First-principles data

FeNi4Pt2 [C2/m]; PBEsol+DMFT; largest screened d-shell local moment in the paramagnetic phase 2.650 Bohr magnetons; max. instantaneous d moment 2.859 Bohr magnetons
Ni3Pb4 [C2/m]; PBEsol+DMFT; largest screened d-shell local moment in the paramagnetic phase 0.074 Bohr magnetons; max. instantaneous d moment 0.969 Bohr magnetons; mass enhancement factor 1.284